Calculated properties

| crystal | symmetry | case | theory | result |
|---|---|---|---|---|
| Nb3VS6 | #182 | vanadium-site manganese, 1 in 4 | PBEsol+DMFT | largest lasting magnetic moment of any d shell in the paramagnetic regime 4.082 μB; maximum equal-time d-shell moment 4.173 μB |
| VCr4Al | P4/mmm | (101) surface, 5.5 Å film | PBEsol+DMFT | largest lasting magnetic moment of any d shell in the paramagnetic regime 0.409 μB; maximum equal-time d-shell moment 2.133 μB; quasi-particle mass in units of the bare band mass 1.330 |
| Mn3VCr3Ru | #47 | - | PBEsol+DMFT | largest lasting magnetic moment of any d shell in the paramagnetic regime 1.869 μB; maximum equal-time d-shell moment 2.607 μB |
| Zr3RuO | Cmcm | - | PBEsol+DMFT | largest lasting magnetic moment of any d shell in the paramagnetic regime 0.054 μB; maximum equal-time d-shell moment 1.509 μB; quasi-particle mass in units of the bare band mass 1.035 |
| MoCoPt14 | #123 | neutral platinum vacancy (site 4 of 5), 32-atom cell | PBEsol+DMFT | largest lasting magnetic moment of any d shell in the paramagnetic regime 1.797 μB; maximum equal-time d-shell moment 1.983 μB |
| FeCo7Pd4 | #156 | cobalt-site zinc (site 1 of 7), 14.3% Zn | PBEsol+DMFT | largest lasting magnetic moment of any d shell in the paramagnetic regime 1.762 μB; maximum equal-time d-shell moment 2.404 μB |
| VWN2 | P3m1 | - | PBEsol+DMFT | largest lasting magnetic moment of any d shell in the paramagnetic regime 0.182 μB; maximum equal-time d-shell moment 1.738 μB |
| dimanganese arsenide (Mn2As) | - | (110) thin film, about 8 Å thick | PBEsol+DMFT | largest lasting magnetic moment of any d shell in the paramagnetic regime 3.160 μB; maximum equal-time d-shell moment 3.415 μB |
| TiGa6AlAs8 | #1 | close pair | PBEsol+DMFT | largest lasting magnetic moment of any d shell in the paramagnetic regime 0.726 μB; maximum equal-time d-shell moment 1.637 μB |
| Ti6O (010) | #65 | 8.1 Å film | PBEsol+DMFT | largest lasting magnetic moment of any d shell in the paramagnetic regime 0.432 μB; maximum equal-time d-shell moment 1.734 μB; quasi-particle mass in units of the bare band mass 1.366 |
| NbSiSe | #129 | - | PBEsol+DMFT | largest lasting magnetic moment of any d shell in the paramagnetic regime 0.090 μB; maximum equal-time d-shell moment 1.703 μB; quasi-particle mass in units of the bare band mass 1.092 |
| Sc3RhGa2 (110) | #123 | 9.3 Å film | PBEsol+DMFT | largest lasting magnetic moment of any d shell in the paramagnetic regime 0.043 μB; maximum equal-time d-shell moment 1.211 μB; quasi-particle mass in units of the bare band mass 1.008 |
| VAl12 (001) | #204 | 3.8 Å film | PBEsol+DMFT | largest lasting magnetic moment of any d shell in the paramagnetic regime 2.921 μB; maximum equal-time d-shell moment 3.224 μB |
| Cs2Li2TiO4 | P-1 | neutral O vacancy (site 2 of 4), 36-atom cell | PBEsol+DMFT | largest lasting magnetic moment of any d shell in the paramagnetic regime 0.067 μB; maximum equal-time d-shell moment 1.274 μB |
| Ti2FePt2CuAl2 | P-4m2 | - | PBEsol+DMFT | largest lasting magnetic moment of any d shell in the paramagnetic regime 1.463 μB; maximum equal-time d-shell moment 2.068 μB |
| MnSb2 | Pa-3 | (001) surface, 9.7 Å film | PBEsol+DMFT | largest lasting magnetic moment of any d shell in the paramagnetic regime 2.835 μB; maximum equal-time d-shell moment 3.131 μB |
| Fe2RhAu (100) | #139 | 3.8 Å film | PBEsol+DMFT | largest lasting magnetic moment of any d shell in the paramagnetic regime 2.800 μB; maximum equal-time d-shell moment 2.938 μB |
| Mn3NiSe6 | #148 | - | PBEsol+DMFT | largest lasting magnetic moment of any d shell in the paramagnetic regime 3.130 μB; maximum equal-time d-shell moment 3.386 μB |
| Rh5NiAl4 | #123 | neutral aluminum vacancy (8-fold site), 40-atom cell | PBEsol+DMFT | largest lasting magnetic moment of any d shell in the paramagnetic regime 0.661 μB; maximum equal-time d-shell moment 1.176 μB |
| Zr4NiP (101) | #124 | 6.1 Å film | PBEsol+DMFT | largest lasting magnetic moment of any d shell in the paramagnetic regime 0.056 μB; maximum equal-time d-shell moment 1.077 μB; quasi-particle mass in units of the bare band mass 1.028 |
| FeMn2Co3Pt4 | #38 | - | PBEsol+DMFT | largest lasting magnetic moment of any d shell in the paramagnetic regime 3.812 μB; maximum equal-time d-shell moment 3.933 μB |
| NbRhCo4 | #216 | neutral rhodium-on-niobium antisite defect, 24-atom cell | PBEsol+DMFT | largest lasting magnetic moment of any d shell in the paramagnetic regime 0.630 μB; maximum equal-time d-shell moment 1.742 μB |
| CrV2WN4 | #187 | - | PBEsol+DMFT | largest lasting magnetic moment of any d shell in the paramagnetic regime 0.539 μB; maximum equal-time d-shell moment 1.976 μB |
| Ti3B4 | #71 | boron-site bromine (3-fold site), 12.5% Br | PBEsol+DMFT | largest lasting magnetic moment of any d shell in the paramagnetic regime 0.042 μB; maximum equal-time d-shell moment 1.595 μB |
| La2RuIrP2O2 | #115 | neutral iridium vacancy, 32-atom cell | PBEsol+DMFT | largest lasting magnetic moment of any d shell in the paramagnetic regime 0.039 μB; maximum equal-time d-shell moment 1.444 μB |
| Fe3Ir | R-3m | - | PBEsol+DMFT | largest lasting magnetic moment of any d shell in the paramagnetic regime 2.184 μB; maximum equal-time d-shell moment 2.562 μB |
| WRuGe2 | #225 | - | PBEsol+DMFT | largest lasting magnetic moment of any d shell in the paramagnetic regime 0.206 μB; maximum equal-time d-shell moment 1.495 μB; quasi-particle mass in units of the bare band mass 1.101 |
| BiRhF6 | #148 | - | PBEsol+DMFT | largest lasting magnetic moment of any d shell in the paramagnetic regime 0.027 μB; maximum equal-time d-shell moment 0.795 μB |
| VTeI | #11 | 2D slab, 1 layer | PBEsol+DMFT | largest lasting magnetic moment of any d shell in the paramagnetic regime 2.248 μB; maximum equal-time d-shell moment 2.664 μB |
| antifluorite lithia | - | lithium-site ruthenium, 1 in 32 | PBEsol+DMFT | largest lasting magnetic moment of any d shell in the paramagnetic regime 2.682 μB; maximum equal-time d-shell moment 2.741 μB |
| NbNi2 | #227 | nickel-site gold, 1 in 16 | PBEsol+DMFT | largest lasting magnetic moment of any d shell in the paramagnetic regime 0.317 μB; maximum equal-time d-shell moment 1.791 μB |
| LiScPdSn | #216 | tin-site lead, 1 in 8 | PBEsol+DMFT | largest lasting magnetic moment of any d shell in the paramagnetic regime 0.013 μB; maximum equal-time d-shell moment 0.726 μB |